First-principles data

## polar orthorhombic (Pca21) HfO2 with Ti on 6.25% of the cation sites, (001) film at -2% biaxial strain, one quasi-random Hf30Ti2O64 cell, single domain, axis 1 the long one and 3 along the polarization as counted from fluorite
LDA results
remark: not checked against measurements
piezoelectric coefficient e33: -0.86 C/m2
piezoelectric coefficient e31: -0.86 C/m2
piezoelectric coefficient e32: -1.50 C/m2
piezoelectric coefficient e15: -0.03 C/m2
piezoelectric coefficient e24: 0.90 C/m2

## gaseous SiCl3(NCO)⁻, doublet, anion of: trichloro(isocyanato)silane
ωB97X-D3(BJ) results
zero-point energy correction: 0.487 eV
highest ν_harm: 2379 cm-1

## loss of the allyl radical from gaseous Zn(C3H5)
r2SCAN-D4//ωB97X-D3(BJ) results
remark: not checked against measurements
0 K bond dissociation energy: 0.11 eV

## amorphous In2O3, O atom (bonded to 4 In; 3.64 Å from the defect) at an O vacancy (charge +2; the missing O was bonded to 3 In; nearest metals In at 2.4 Å, In at 2.6 Å, In at 2.8 Å, In at 3.8 Å and In at 3.9 Å)
r²SCAN results
remark: such values missed their lab check; a learned potential made the glass
¹⁷O quadrupolar coupling constant C_Q: -2.81 MHz
asymmetry ηQ of the quadrupole coupling tensor: 0.88